Within r2SCAN+rVV10, P-6m2 WC(10-10) on P63/mmc Ti(10-10), fit 2 is found to have an ideal work of separation (W_sep) of 6.02 J/m², a minimum distance across the interface d_min of 1.98 Å and a contact potential difference (CPD) of 1.52 eV. Within r2SCAN+rVV10, TaSi2(0001) deposited on InSe(0001) [P-6m2] (remark: this method failed a lab check: work of separation) is found to have an ideal work of separation (W_sep) of 0.618 J/m². K(110) deposited on NdCd(100), lattice match 4 was studied in r2SCAN+rVV10, where its ideal work of separation (W_sep) equals 0.820 J/m², its minimum distance across the interface d_min equals 3.36 Å and its contact potential difference (CPD) equals -1.63 eV. Cu(111) deposited on hexagonal BN(0001), lattice match 2 was studied in r2SCAN+rVV10 (remark: this method failed a lab check: work of separation), where its ideal work of separation (W_sep) equals 0.469 J/m². Within r2SCAN+rVV10, BaF2(110) deposited on PbSe(110), lattice match 2 is found to have an ideal work of separation (W_sep) of 0.495 J/m², a minimum distance across the interface d_min of 2.74 Å and an interfacial dipole of -1.14 eV. Within r2SCAN+rVV10, Fm-3m Co2FeAl(110) on F-43m BAs(110), fit 2 (remark: this method failed a lab check: work of separation) is found to have an ideal work of separation (W_sep) of 2.51 J/m². Within r2SCAN+rVV10, BeSe(100) deposited on Sm2O2Te(101) is found to have an ideal work of separation (W_sep) of 1.36 J/m², a minimum distance across the interface d_min of 1.52 Å and an interfacial dipole of 3.19 eV. Within r2SCAN+rVV10, LaZn(110) deposited on BAs(110) (remark: this method failed a lab check: work of separation) is found to have an ideal work of separation (W_sep) of 2.05 J/m². Within r2SCAN+rVV10, RbF(100) deposited on Bi2SiO5(110), lattice match 2 is found to have an ideal work of separation (W_sep) of 0.471 J/m², a minimum distance across the interface d_min of 2.24 Å and an interfacial dipole of -0.658 eV. SrTiO3(110) deposited on orthorhombic BaTiO3(010), lattice match 2 was studied in r2SCAN+rVV10, where its ideal work of separation (W_sep) equals 2.82 J/m², its minimum distance across the interface d_min equals 2.08 Å and its interfacial dipole equals 0.0607 eV. P42/mnm TiO2(110) on F-43m InP(110) was studied in r2SCAN+rVV10, where its ideal work of separation (W_sep) equals 0.420 J/m², its minimum distance across the interface d_min equals 1.61 Å and its interfacial dipole equals 0.777 eV. Within r2SCAN+rVV10, BaSe(100) deposited on Na2Se(110) is found to have an ideal work of separation (W_sep) of 0.656 J/m², a minimum distance across the interface d_min of 2.98 Å and an interfacial dipole of -0.506 eV. BaF2(110) deposited on HfGeO4(112) was studied in r2SCAN+rVV10, where its ideal work of separation (W_sep) equals 0.865 J/m², its minimum distance across the interface d_min equals 1.83 Å and its interfacial dipole equals -2.45 eV. Within r2SCAN+rVV10, Mo2C(010) deposited on TiO2(101) [I41/amd] (remark: this method failed a lab check: work of separation) is found to have an ideal work of separation (W_sep) of 1.81 J/m². Within r2SCAN+rVV10, InP(100) deposited on KMnF3(100) is found to have an ideal work of separation (W_sep) of 0.800 J/m², a minimum distance across the interface d_min of 2.21 Å and an interfacial dipole of 0.573 eV. Within r2SCAN+rVV10, P3121 BeF2(10-10) on P2/c NiWO4(010) is found to have an ideal work of separation (W_sep) of 1.27 J/m², a minimum distance across the interface d_min of 1.67 Å and an interfacial dipole of 3.06 eV. Within r2SCAN+rVV10, PbF2(110) deposited on Ag2SeO4(011) is found to have an ideal work of separation (W_sep) of 0.540 J/m², a minimum distance across the interface d_min of 2.38 Å and an interfacial dipole of -1.20 eV. AlSb(110) deposited on CsS(101) was studied in r2SCAN+rVV10, where its ideal work of separation (W_sep) equals 0.511 J/m², its minimum distance across the interface d_min equals 2.30 Å and its interfacial dipole equals 2.43 eV. Within r2SCAN+rVV10, KCl(100) deposited on Ca4P2O(001) is found to have an ideal work of separation (W_sep) of 0.794 J/m², a minimum distance across the interface d_min of 2.80 Å and an interfacial dipole of -0.976 eV. In2O3(110) deposited on Dy2O3(110) was studied in r2SCAN+rVV10, where its ideal work of separation (W_sep) equals 3.01 J/m², its minimum distance across the interface d_min equals 2.14 Å and its interfacial dipole equals 1.56 eV. cubic ZnS(110) deposited on CuGaS2(101), lattice match 2 was studied in r2SCAN+rVV10, where its ideal work of separation (W_sep) equals 0.464 J/m², its minimum distance across the interface d_min equals 2.20 Å and its interfacial dipole equals 0.0594 eV. In(110) deposited on Sr2Nb2O7(010) was studied in r2SCAN+rVV10 (remark: this method failed a lab check: work of separation), where its ideal work of separation (W_sep) equals 0.443 J/m². PdCoO2(01-12) deposited on TiSi2(001) [Cmcm] was studied in r2SCAN+rVV10, where its ideal work of separation (W_sep) equals 2.65 J/m², its minimum distance across the interface d_min equals 1.70 Å and its contact potential difference (CPD) equals 0.449 eV. Within r2SCAN+rVV10, CaTiO3(010) deposited on ZnGa2S4(100) is found to have an ideal work of separation (W_sep) of 0.346 J/m², a minimum distance across the interface d_min of 2.85 Å and an interfacial dipole of -0.527 eV. Within r2SCAN+rVV10, R-3m LiPb(11-20) on P63/mmc BN(0001) (remark: this method failed a lab check: work of separation) is found to have an ideal work of separation (W_sep) of 0.295 J/m². Within r2SCAN+rVV10, W(110) on top of Y2O3(110) (remark: this method failed a lab check: a work of adhesion's change between two substrates) is found to have a separation work of 1.56 J/m², a Wad (capped at 2γ_metal) of 1.56 J/m² and an angle of contact of 127 °. ZnO(10-10) deposited on Cu2CdGeS4(110) was studied in r2SCAN+rVV10, where its ideal work of separation (W_sep) equals 0.728 J/m², its minimum distance across the interface d_min equals 2.04 Å and its interfacial dipole equals 0.292 eV. Within r2SCAN+rVV10, Pm-3m KMgF3(100) on P-4m2 AlGaAs2(001) [zincblende (100)] is found to have an ideal work of separation (W_sep) of 0.656 J/m², a minimum distance across the interface d_min of 2.02 Å and an interfacial dipole of -0.931 eV. Within r2SCAN+rVV10, P63/mmc Mg(0001) on I4/mmm Pa(110) is found to have an ideal work of separation (W_sep) of 2.14 J/m², a minimum distance across the interface d_min of 3.36 Å and a contact potential difference (CPD) of 0.210 eV. Within r2SCAN+rVV10, TiN(100) deposited on HfH2(101) is found to have an ideal work of separation (W_sep) of 2.02 J/m², a minimum distance across the interface d_min of 1.98 Å and a contact potential difference (CPD) of -0.994 eV. cubic HfO2(110) deposited on CsS(101), lattice match 2 was studied in r2SCAN+rVV10, where its ideal work of separation (W_sep) equals 1.06 J/m², its minimum distance across the interface d_min equals 2.80 Å and its interfacial dipole equals 2.82 eV. PbSe(100) deposited on Ba2HfS4(001) was studied in r2SCAN+rVV10, where its ideal work of separation (W_sep) equals 0.470 J/m², its minimum distance across the interface d_min equals 3.06 Å and its interfacial dipole equals 0.922 eV.